Simulation summary

With r2SCAN, we obtain for MgAl<sub>2</sub>SiC<sub>3</sub> (No. 62) a bulk modulus B<sub>0</sub> of 161 GPa. With r2SCAN, we obtain for Sr<sub>2</sub>La<sub>2</sub>FeTi<sub>3</sub>SiN<sub>7</sub> (No. 11) a bulk modulus B<sub>0</sub> of 119 GPa. Calculations on orthorhombic AuTe2Cl (Cmcm) with r²SCAN+rVV10 yield a bulk modulus B<sub>0</sub> of 44 GPa. Calculations on Cs2SrTe2 (Ibam) with r2SCAN yield a bulk modulus B<sub>0</sub> of 12 GPa. Calculations on D019 Fe3Sn (P63/mmc) with r2SCAN yield a bulk modulus B<sub>0</sub> of 117 GPa. Calculations on Ba2Ga4Ge13 (Fd-3m) (no spin) with r2SCAN yield a bulk modulus B<sub>0</sub> of 60 GPa. With PBEsol, we obtain for Ti3Mn3C (Fd-3m) a bulk modulus B<sub>0</sub> of 214 GPa. With r²SCAN+rVV10, we obtain for HoOBr (No. 59) a bulk modulus B<sub>0</sub> of 34 GPa. Calculations on D019 Fe<sub>3</sub>Ge with r2SCAN yield a bulk modulus B<sub>0</sub> of 141 GPa. With r²SCAN+rVV10, we obtain for In<sub>2</sub>F<sub>3</sub> (No. 12) a bulk modulus B<sub>0</sub> of 40 GPa. With r2SCAN, we obtain for YFeC (No. 62) a bulk modulus B<sub>0</sub> of 122 GPa. With r²SCAN+U+rVV10, we obtain for Fe7O7(OH)5 (Cm) a bulk modulus B<sub>0</sub> of 96 GPa.